Crystal  Space group  System  Functional  Remark  Result
alpha-Al2O3  -  Ag at the Al position, charge -1, spin 1/2, about C1 symmetry, nucleus: O with 3 Al at 1.79 to 1.92 Å and 1 Ag at 2.31 Å, 2.31 Å from the atom with the most spin  r²SCAN on HSE06 geometries  in a test radical the isotropic part was over 25% off the all-electron value  isotropic ¹⁷O HFCC -4.51 MHz; uniaxial hyperfine constant b of the oxygen-17 nucleus (A∥ = a + 2b) -4.18 MHz
monoclinic ZrO2  P21/c  N on O's site next to Si on Zr's site, charge +2, spin 1/2, on the O site with 3 Zr at a mean 2.09 Å, about C1 symmetry, nucleus: O with 1 N at 1.36 Å and 2 Zr at 2.08 to 2.20 Å, 1.36 Å from the atom with the most spin  r²SCAN on HSE06 geometries  in a test radical the isotropic part was over 25% off the all-electron value  isotropic ¹⁷O HFCC -29.4 MHz; uniaxial hyperfine constant b of the oxygen-17 nucleus (A∥ = a + 2b) -30.2 MHz
monoclinic HfO2  P21/c  Ca at the Hf position, charge -1, spin 1/2, about C1 symmetry, nucleus: O with 2 Hf at 2.09 to 2.20 Å and 1 Ca at 2.28 Å, with the most spin  DD-PBE0 on HSE06 geometries  this charge is never the stable one  isotropic ¹⁷O HFCC -39.9 MHz; uniaxial hyperfine constant b of the oxygen-17 nucleus (A∥ = a + 2b) -122 MHz; CQ(¹⁷O) -14.8 MHz; net unpaired spin inside the atomic Voronoi polyhedron 0.826 electrons
HfO4Zr  Pc  Mg at the Hf position adjacent to F at the O position, polar orthorhombic phase, Hf and Zr in alternate (001) planes, charge 0, spin 1/2, on the O site with 1 Hf and 2 Zr at a mean 2.11 Å, about C1 symmetry, nucleus: O with 1 Hf at 2.00 Å, 1 Zr at 2.10 Å and 1 Mg at 2.16 Å, 2.63 Å from the atom with the most spin  PBEsol on HSE06 geometries  this charge is never the stable one  isotropic ¹⁷O HFCC -9.17 MHz; uniaxial hyperfine constant b of the oxygen-17 nucleus (A∥ = a + 2b) -18.0 MHz; CQ(¹⁷O) 0.00 MHz; net unpaired spin inside the atomic Voronoi polyhedron 0.116 electrons